HSE06 hybrid DFT run on V_O+NH near the interface of amorphous Al2O3 on amorphous In3GaZn2O8, 0.4 angstroms inside the In3GaZn2O8 (amorphous) from interface 1 (remark: one site in one model; a metastable level; the glass itself may hold the carrier; the passivant doesn't stay bonded at the defect; includes a wider rearrangement of the stack; an unsure charge correction; its depth differs with its charge; this method missed its lab check) finished: Et − Ev (+6/+5), a-In3GaZn2O8 = 1.71 eV, Et − Ev (+5/+4), a-In3GaZn2O8 = 1.28 eV
GGA-PBEsol run on Ti_5 cluster on the clean m-HfO2(-111) surface, unreacted with the surface (remark: the same calculation in r2SCAN+rVV10 missed its lab check; the flat form isn't level) finished: energy change on going from the flat-lying to the heaped or upright form = -0.21 eV
r2SCAN meta-GGA run on cubic boron nitride, vacancy-C pair (VB–CN), charge -1, nearly C3v symmetry, atom: the defect's C, with 3 B as neighbours finished: largest wavenumber from the one-atom partial Hessian (rest of the lattice frozen) = 995 1/cm, single-atom vibrational frequency along the axis of intermediate stiffness with all other atoms frozen = 968 1/cm, single-atom vibrational frequency in the softest direction with all other atoms frozen = 583 1/cm
r²SCAN+rVV10 run on wurtzite AlN with Sr on 4.17% of the cation sites and Si on 4.17% of the cation sites, stress-free, one quasi-random Al44Sr2Si2N48 cell, lowest unconstrained path found for polarization reversal in 48 formula units (remark: not checked against measurements) finished: activation barrier for ferroelectric switching = 90.2 meV per formula unit